Calculated properties

compound; space group; theory; remark; conduction-band effective mass [m0]
Al2GeSiO7; Cm; DFT-LDA; -; 0.45
Mo4S7Se; Cm; GFN1-xTB (tight binding); doubtful: it relaxed to a cell whose proportions differ from the given one's by over 8%; 0.82